{"formula": "In5AlP6", "sg": "P-4m2", "xc": "GGA-PBEsol", "formation energy [eV/atom]": -0.26}
{"formula": "Mg3SiGe2N6", "sg": "P31c", "xc": "PBE+D3(BJ)", "remark": "doubtful: it includes the strain energy of another functional's geometry", "formation energy [eV/atom]": -0.60}
{"formula": "CaTb3Mn4O12", "sg": "Pm", "xc": "PBE+U", "formation energy [eV/atom]": -2.92}
{"formula": "ZrHf3Si4", "sg": "Pc", "xc": "r²SCAN", "formation energy [eV/atom]": -0.89}
{"formula": "La2CoCuSb4", "sg": "P-4m2", "xc": "SCAN", "remark": "doubtful: it includes the strain energy of another functional's geometry", "formation energy [eV/atom]": -0.78}
{"formula": "ordered Nb0.25Ta0.75O2", "sg": "Immm", "xc": "GGA-PBE", "remark": "doubtful: it includes the strain energy of another functional's geometry", "formation energy [eV/atom]": -2.61}
{"formula": "ordered Ga1.5Al0.5O3", "sg": "R3", "xc": "GGA-PBEsol", "remark": "doubtful: it includes the strain energy of another functional's geometry", "formation energy [eV/atom]": -2.20}
{"formula": "NaGdCu2F8", "sg": "I422", "xc": "PBE+U", "formation energy [eV/atom]": -2.91}
{"formula": "B2 CoGa", "sg": "Pm-3m", "xc": "DFT-LDA", "remark": "doubtful: it includes the strain energy of another functional's geometry", "formation energy [eV/atom]": -0.31, "experiment": "formation enthalpy -71 kJ/mol (B2)"}
{"formula": "Ru2PdNi2Si10", "sg": "R3m", "xc": "PET-OMat-S (machine-learned potential)", "formation energy [eV/atom]": -0.31}
{"formula": "BaHgO2", "sg": "R-3m", "xc": "r²SCAN", "formation energy [eV/atom]": -1.78}
{"formula": "B4AlSb5", "sg": "Imm2", "xc": "PET-OMAD-S (machine-learned potential)", "formation energy [eV/atom]": 0.35}